DFT results

1. tetragonal dysprosium copper antimonide DyCuSb2 (#129): PBEsol a-axis lattice constant 4.294 angstrom, unit cell dimension c 9.500 angstrom
2. cubic potassium manganese hydride K2MnH6 (#225): MS0 electron effective mass 2.52 m_0
3. orthorhombic intermetallic YNiGa (010) (#62), thickness t = 6.4 Å: PBEsol E_vac − EF 3.90 eV
4. hexagonal intermetallic RuCu (11-20) (#187), thickness t = 6.5 Å: r²SCAN surface energy σ 2.15 J m⁻²